First-principles data

- rhombohedral Mn₃TeO₆ (No. 148), gap: HSE06, wavelength: 232, period: 94, width: 28, height: 140: r2SCAN with the gap of HSE06, with independent particles film's refractive index n at 232 nm 2.28, film's extinction coefficient k at 232 nm 0.35